Computed values

Task: estimate the HSE06 hybrid DFT result for Sr2SiTe2S2 (P21/m).
Answer: theoretical band gap 1.7 eV